DFT results

MnP-type PdGe (Pnma), at 2.5 GPa by vdW-DF => mean density of states in a window of roughly ±0.2 eV centred on EF 0.247 states/eV per atom
orthorhombic Cu2O3Sr (No. 65), under +1.2% shear between [001] and [010] by hybrid DFT (HSE06) => mean density of states in a window of roughly ±0.2 eV centred on EF 0.192 states/eV per atom
monoclinic HfNi3PdSb4Ti2 (No. 6) by hybrid DFT (HSE06) => calculated bandgap 0.00 eV
χ-Co3W, FM by DFT-PBEsol => mean density of states in a window of roughly ±0.2 eV centred on EF 0.757 states/eV per atom, spin polarization P close to the Fermi level -3.59 %, maximum site-projected spin moment 0.305 μB
triclinic C6H4BrNO2 (No. 1), under 2 GPa pressure by r²SCAN+D3(BJ) => me* 3.32 m_e
orthorhombic AgAlMg2S4 (No. 39) by PET-MAD-S 1.6 (machine-learned potential) => B0 62 GPa
orthorhombic FeGaIn (No. 47) by RPA@r²SCAN (remark: doubtful: it includes the strain energy of another functional's geometry) => formation energy from the elements -0.02 eV atom⁻¹
SrV2MoO8 (C2/m), -2.25% biaxial strain in the (010) plane, other dimensions held by DFT-PBEsol => maximum site-projected spin moment 0.446 μB
AsTe (Fm-3m) by AM05 => mean density of states in a window of roughly ±0.2 eV centred on EF 0.505 states/eV per atom, mean carrier speed at the Fermi energy 15.67 10⁵ m/s
orthorhombic Ag2GeHgS2Te2 (No. 39) by DFT (r2SCAN) => volume 27.6 Å³/atom
tetragonal Ca4CsK2P4Rb (No. 107) by SevenNet-l3i5 (machine-learned potential) => lowest zone-center optical phonon frequency (negative if imaginary) 31.34 1/cm
tetragonal C3Ta2Zr (No. 139) by r²SCAN+rVV10 => mean density of states in a window of roughly ±0.2 eV centred on EF 0.286 states/eV per atom